Simulation summary

Pt6IrNi5 (space group No. 71) | r²SCAN | net spin moment: 0.60 μB per atom
Mn4SiO4(TeO3)Br2 (space group P21/m) | r2SCAN+U+rVV10 | mean Mn Bader volume: 10.8 Å3 | mean Si Bader volume: 2.8 Å3 | mean O Bader volume: 13.9 Å3 | mean Te Bader volume: 19.7 Å3 | mean Br Bader volume: 32.7 Å3
NbW2Si6 (space group C222) | r²SCAN | orbital-resolved DOS at EF for Nb 4d (eV⁻¹ per Nb atom): 0.49 | orbital-resolved DOS at EF for W 5d (eV⁻¹ per W atom): 0.50 | orbital-resolved DOS at EF for Si 3p (eV⁻¹ per Si atom): 0.042
Bi6SbO12 (space group R-3) | r²SCAN | orbital-resolved DOS at EF for Bi 6s (eV⁻¹ per Bi atom): 0.29 | orbital-resolved DOS at EF for Bi 6p (eV⁻¹ per Bi atom): 0.11 | orbital-resolved DOS at EF for Sb 5s (eV⁻¹ per Sb atom): 0.002 | orbital-resolved DOS at EF for Sb 5p (eV⁻¹ per Sb atom): 0.014 | orbital-resolved DOS at EF for O 2p (eV⁻¹ per O atom): 0.56
Tb2SmRb3Te6 (space group No. 12) | r2SCAN+rVV10 | minimum terbium–tellurium bond distance d_min: 3.11 angstrom | minimum samarium–tellurium bond distance d_min: 3.14 angstrom | minimum rubidium–tellurium bond distance d_min: 3.59 angstrom
CrHBr4 (space group C2/c) | r2SCAN+U+rVV10 | mh* at 16° from [101]: 2.7 m_0 | mh* at 12° from [10−1]: 3.8 m_0 | hole effective mass along b: 22 m_0
InLa3O3 (space group No. 12) | r²SCAN | electronic DOS at the Fermi energy: 0.16 per eV per atom
Y6GeSe2S3 (space group No. 12) | r²SCAN | normalized first moment of the occupied Se 4p projected density of states about EF: -4.92 eV | n(S 3p) per atom summed over filled states: 4.7 | normalized first moment of the occupied S 3p projected density of states about EF: -5.48 eV